DFT results

| crystal | functional | remark | result |
|---|---|---|---|
| KNbO3/LaGa0.25Sc0.75O3 heterojunction, pseudomorphic on SrTiO3(001) | a dielectric-dependent hybrid + SOC | this method failed a lab check: barrier for electrons | Ec(LaGa0.25Sc0.75O3) - Ec(KNbO3) 3.499 eV |
| Ta3Mo deposited on Al2O3 | r²SCAN with HSE06 band edges | a learned potential made the glass; doubtful | hole Schottky barrier 4.531 eV |
| amorphous Ta1O1.52N0.65 on 4H-SiC | r2SCAN | a learned potential made the glass | insulator mass density ρ 7.720 g/cm3; ε_inf (insulator) 5.346 |
| largely disordered CdSc deposited on ZrO2, interfacial oxygen 2 nm⁻² | r2SCAN | a learned potential made the glass | separated-electrode WF 3.296 eV; work of separation with slabs frozen at the interface geometry 4.658 J m⁻² |